FeCo2, (0001) film, about 12 Å thick ({111} on the underlying cubic axes), with Mn for the outermost Co by PBE (remark: doubtful) -> average nearest-neighbor distance ⟨d_NN⟩ 2.430 Å, geometric thickness (center to center of the outermost atoms) 10.03 Å, distance from a substituent to the closest unsubstituted atom of the slab 2.412 Å
Hf3ZrN4 (space group C2/m, no. 12), (010)-oriented surface, 6.4 Å thick by r2SCAN -> average nearest-neighbor distance ⟨d_NN⟩ 2.163 Å, film thickness t from the outermost nuclear positions 4.762 Å, shortest interatomic contact 2.138 Å
LiAgCl2 (space group R3m), (11-20) surface, 6.0 Å film by PBEsol -> average nearest-neighbor distance ⟨d_NN⟩ 2.358 Å, film thickness t from the outermost nuclear positions 4.520 Å, shortest interatomic contact 2.290 Å
InGaAsSb (space group P3m1, no. 156), (11-20)-oriented surface, 4.3 Å thick by PBEsol -> average nearest-neighbor distance ⟨d_NN⟩ 2.516 Å, film thickness t from the outermost nuclear positions 3.149 Å, shortest interatomic contact 2.420 Å
TiCoSi (space group Pnma, no. 62), (001)-oriented surface, 6.9 Å thick by PBE -> average nearest-neighbor distance ⟨d_NN⟩ 2.366 Å, film thickness t from the outermost nuclear positions 5.625 Å, shortest interatomic contact 2.256 Å
L10 NiPt (space group P4/mmm, no. 123), (110)-oriented surface, 15.4 Å thick by PBE -> average nearest-neighbor distance ⟨d_NN⟩ 2.617 Å, film thickness t from the outermost nuclear positions 13.40 Å, shortest interatomic contact 2.576 Å
TaNbN2 (space group P-6m2, no. 187), (11-20)-oriented surface, 7.4 Å thick by PBEsol -> average nearest-neighbor distance ⟨d_NN⟩ 2.092 Å, film thickness t from the outermost nuclear positions 5.864 Å, shortest interatomic contact 2.002 Å
LaIn3 (space group Pm-3m), (111) surface, 5.5 Å film by PBE -> average nearest-neighbor distance ⟨d_NN⟩ 3.104 Å, film thickness t from the outermost nuclear positions 2.878 Å, shortest interatomic contact 3.058 Å
WMo3 (space group R-3m, no. 166), (0001)-oriented surface, 3.7 Å thick by PBE -> average nearest-neighbor distance ⟨d_NN⟩ 2.462 Å, film thickness t from the outermost nuclear positions 2.402 Å, shortest interatomic contact 2.296 Å
WSTe (space group P-3m1), sheet, 1 layer by PBE+D3(BJ) -> average nearest-neighbor distance ⟨d_NN⟩ 2.526 Å, geometric thickness (center to center of the outermost atoms) 3.408 Å, lattice parameter a 3.329 Å
In2SeS (space group P-3m1, no. 164), sheet, 1L by PBE+D3(BJ) -> average nearest-neighbor distance ⟨d_NN⟩ 2.599 Å, geometric thickness (center to center of the outermost atoms) 5.284 Å, lattice parameter a 3.950 Å
ScInN2 (space group P4/mmm, no. 123), (110)-oriented surface, 11.4 Å thick by PBEsol -> average nearest-neighbor distance ⟨d_NN⟩ 2.229 Å, film thickness t from the outermost nuclear positions 9.202 Å, shortest interatomic contact 2.153 Å
Ga4P2AsSb (space group R3m, no. 160), (11-20)-oriented surface, 6.1 Å thick by PBE -> average nearest-neighbor distance ⟨d_NN⟩ 2.423 Å, film thickness t from the outermost nuclear positions 4.996 Å, shortest interatomic contact 2.346 Å
CdCoTe2 (space group R3m, no. 160), (11-20)-oriented surface, 6.4 Å thick by PBEsol (remark: not the ground state; doubtful) -> average nearest-neighbor distance ⟨d_NN⟩ 2.537 Å, shortest interatomic contact 2.204 Å
BeCdZnSe3 (space group P3m1, no. 156), (11-20)-oriented surface, 5.9 Å thick by r2SCAN -> average nearest-neighbor distance ⟨d_NN⟩ 2.336 Å, film thickness t from the outermost nuclear positions 4.737 Å, shortest interatomic contact 2.155 Å
marcasite-type RuAs2 (space group Pnnm), (100) surface, 8.2 Å film by PBE -> average nearest-neighbor distance ⟨d_NN⟩ 2.416 Å, film thickness t from the outermost nuclear positions 7.392 Å, shortest interatomic contact 2.380 Å
Ge2NPO (space group Cc, no. 9), (010)-oriented surface, 12.4 Å thick by PBEsol -> average nearest-neighbor distance ⟨d_NN⟩ 1.899 Å, film thickness t from the outermost nuclear positions 11.21 Å, shortest interatomic contact 1.755 Å
2H-lead diiodide (space group P-3m1, no. 164), sheet, 1L by PBE+D3(BJ) -> average nearest-neighbor distance ⟨d_NN⟩ 3.244 Å, geometric thickness (center to center of the outermost atoms) 3.813 Å, lattice parameter a 4.545 Å
PbGeSSe (space group Pmn21, no. 31), (100)-oriented surface, 4.1 Å thick by PBEsol -> average nearest-neighbor distance ⟨d_NN⟩ 2.640 Å, film thickness t from the outermost nuclear positions 2.241 Å, shortest interatomic contact 2.600 Å
orthorhombic calcium titanium oxide, (001)-oriented surface, 8.0 Å thick by PBEsol -> average nearest-neighbor distance ⟨d_NN⟩ 1.957 Å, film thickness t from the outermost nuclear positions 7.157 Å, shortest interatomic contact 1.752 Å
Ga (gallium) (space group Cmce, no. 64), (001)-oriented surface, 13.4 Å thick by PBEsol -> average nearest-neighbor distance ⟨d_NN⟩ 2.493 Å, film thickness t from the outermost nuclear positions 11.11 Å, shortest interatomic contact 2.482 Å
CdSiCTe (space group R3m, no. 160), (11-20)-oriented surface, 3.9 Å thick by r2SCAN -> average nearest-neighbor distance ⟨d_NN⟩ 2.034 Å, film thickness t from the outermost nuclear positions 2.156 Å, shortest interatomic contact 1.726 Å
1T-titanium diselenide, sheet, 4-layer-thick film by PBE+D3(BJ) -> average nearest-neighbor distance ⟨d_NN⟩ 2.543 Å, geometric thickness (center to center of the outermost atoms) 20.88 Å, mean interlayer d-spacing 5.912 Å
AgCo3 (space group Pm-3m, no. 221), (111)-oriented surface, 4.3 Å thick by PBE -> average nearest-neighbor distance ⟨d_NN⟩ 2.415 Å, film thickness t from the outermost nuclear positions 2.847 Å, shortest interatomic contact 2.332 Å